Simulation summary

Q: What does r²SCAN+rVV10 give for the reaction S-S + H2O → S-OH + H-S of one molecule with one S-S bond in GeS2 in non-crystalline form (at one 2.05 Å bond picked for a low product, with the attacked S bonded to 2 S, and the leaving S to 1 S and 1 Ge at an angle of 98° to the bond, with the molecule beside it, before it reacts) (remark: a learned potential made the glass)?
A: The internuclear distance r(S–S), attacked atom to leaving atom is 2.05 Å, the distance from the molecule-derived O to the attacked S site is 6.97 Å, the distance between the O of the molecule and the transferred H is 0.97 Å and the leaving S–transferred H separation is 9.26 Å.